First-principles data

compound & system & method & remark & result \\
\hline
CH3OH* → CH3O* + H* on Rh(111) precovered with 9.9 CO/nm² & supercell area of 1.01 nm² & rev-vdW-DF2 & this method missed its lab check on clean surfaces' barriers; the barrier may be too high, as the path starts above the reactants' lowest state & intrinsic activation energy of the surface step, from the adsorbed reactant 1.36 eV; E_TS − E(separately adsorbed products) 0.88 eV; E_TS relative to the gas-phase reactant 0.63 eV; TS energy shift, covered minus clean surface, gas-referenced 0.47 eV \\
H atom transfer from adsorbed CNH2 to the Si-terminated C54-TiSi2(111) surface, leaving CNH* & - & RPBE//rev-vdW-DF2 & - & intrinsic activation energy of the surface step, from the adsorbed reactant 1.04 eV \\